5-atom Au cluster on β-Si$_3$N$_4$(10$\bar{1}$0) with 4.5 NH$_2$ and 4.5 NH per nm², most stable isomer lying flat on the surface / r2SCAN+rVV10 / d$_{min}$(Au-Au) in the cluster 2.53 angstrom / shortest interatomic distance to N in the surface 2.16 angstrom / cluster charge by Bader (QTAIM) partitioning -0.49 e / total Hirshfeld spin moment of the cluster 0.9 μ_B / binding energy of the cluster to the surface, relative to the free cluster in the same frozen geometry (positive if bound) 5.01 eV
adsorbed gold cluster of 5 atoms on single-layer MoSe$_2$, most stable 3D or vertical isomer / r2SCAN+rVV10 (remark: the program warned about an electronic state) / d$_{min}$(Au-Au) in the cluster 2.63 angstrom / shortest interatomic distance to Se in the surface 2.47 angstrom / cluster charge by Bader (QTAIM) partitioning -0.12 e / total Hirshfeld spin moment of the cluster 0.5 μ_B / binding energy of the cluster to the surface, relative to the free cluster in the same frozen geometry (positive if bound) 2.32 eV